Computed values

| Formula | Symmetry | Case | Functional | Largest displacement of a host atom [Å] |
|---|---|---|---|---|
| Ga5ScN6 | R3 | neutral oxygen interstitial defect (O_i), 24 atoms/cell | r²SCAN | 0.614 |
| alpha-tellurium dioxide | P4_12_12 | neutral hydrogen interstitial defect (H_i), 24 atoms/cell | PBE | 0.312 |
| copper | - | neutral carbon interstitial defect (C_i), 27 atoms/cell | LDA | 0.107 |
| ordered Ga0.5Al0.5N | P3m1 | neutral native gallium interstitial (Ga_i), 36 atoms/cell | PBE | 0.876 |
| Li2PbIn | P4/mmm | neutral boron interstitial defect (B_i), 32 atoms/cell | PBE | 0.540 |
| PbZnS2 | P63mc | neutral Pb-on-S antisite (4-fold site), 32-atom cell | rev-vdW-DF2 | 0.382 |
| Na3Ag2Cl5 | Immm | neutral native sodium interstitial (Na_i), 30 atoms/cell | PBEsol | 3.397 |
| ordered Hf0.5Zr0.5O2 | I4_1/a | neutral native hafnium interstitial (Hf_i), 24 atoms/cell | r²SCAN | 0.227 |